Computed values

rock-salt MgS (Fm-3m), +4.5% shear strain between [110] and [001] | GGA-PBEsol | polycrystalline longitudinal elastic wave velocity v_l: 7.503 km/s | polycrystalline transverse sound velocity: 4.512 km/s | Debye temperature Θ_D from the average sound velocity: 573.6 K
B2PSb (R3m), -1.5% uniaxial strain along [0001] | GGA-PBEsol | polycrystalline longitudinal elastic wave velocity v_l: 7.512 km/s | polycrystalline transverse sound velocity: 4.703 km/s | Debye temperature Θ_D from the average sound velocity: 633.1 K
WMoSi4 (Cmmm) | r²SCAN | polycrystalline longitudinal elastic wave velocity v_l: 7.828 km/s | polycrystalline transverse sound velocity: 5.000 km/s | Debye temperature Θ_D from the average sound velocity: 689.0 K
HfPtSi (F-43m) | PET-OMat-S (machine-learned potential) | polycrystalline longitudinal elastic wave velocity v_l: 4.847 km/s | polycrystalline transverse sound velocity: 2.510 km/s | Debye temperature Θ_D from the average sound velocity: 314.4 K
inverse perovskite Ba3PbO | GGA-PBEsol | polycrystalline longitudinal elastic wave velocity v_l: 3.363 km/s | polycrystalline transverse sound velocity: 2.001 km/s | Debye temperature Θ_D from the average sound velocity: 208.4 K
ordered Nb0.5Ta0.5 (Pm-3m) | PET-OMat-S (machine-learned potential) | polycrystalline longitudinal elastic wave velocity v_l: 4.021 km/s | polycrystalline transverse sound velocity: 1.209 km/s | Debye temperature Θ_D from the average sound velocity: 155.7 K; vs experimental value: Nb0.5Ta0.5 (alloy, Im-3m): Debye temperature = 261 K
Ba2RuTaO6 (Fm-3m) | GGA-PBEsol | polycrystalline longitudinal elastic wave velocity v_l: 6.173 km/s | polycrystalline transverse sound velocity: 3.403 km/s | Debye temperature Θ_D from the average sound velocity: 479.7 K
Cu (Fm-3m), at 3 GPa | PET-OMAD-S (machine-learned potential) | polycrystalline longitudinal elastic wave velocity v_l: 5.026 km/s | polycrystalline transverse sound velocity: 2.424 km/s | Debye temperature Θ_D from the average sound velocity: 363.5 K; vs experimental value: Cu (Fm-3m) at ambient pressure: longitudinal speed of sound = 4700 m/s (mean value), transverse speed of sound = 2.27 km/s (approximate); Cu (fcc, Fm-3m) at ambient pressure: Debye temperature = 315 K